Calculated properties

Compound & Space group & System & Functional & Formation enthalpy [eV] \\
\hline
tetragonal B4 In1 P1 Sb4 & I$\bar{4}$ & neutral interstitial antimony, pure-element reservoirs, 30-atom supercell & PET-MAD-S 1.6 (machine-learned potential) & 5.3 \\
Mg2La3Ga9 & C2/m & neutral Mg-on-Ga antisite (3-fold site), 28-atom cell, from the pure elements & PET-MAD-S 1.6 (machine-learned potential) & 0.5 \\